Computed values

ZrSi (space group Cmcm, orthorhombic) (Zr-rich by 0.2 at.%) was studied in r2SCAN + transition-state theory with r2SCAN vibrations (remark: this method missed its lab check on diffusion in compounds; a lower path may exist), where its Arrhenius activation energy at 300 °C of the net-transport (not tracer) diffusivity of Zr (along a) equals 4.03 eV, its log10 of the net-transport (not tracer) diffusivity of Zr in cm²/s at 100 °C (along a) equals -57.1, its log10 of the net-transport (not tracer) diffusivity of Zr in cm²/s at 300 °C (along a) equals -38.1, its log10 of the net-transport (not tracer) diffusivity of Zr in cm²/s at 400 °C (along a) equals -32.8, its prefactor of the net-transport (not tracer) diffusivity of Zr (along a) equals 0.002 cm²/s and its activation volume of the net-transport (not tracer) diffusivity of Zr (along a) equals 0.77 atomic volumes.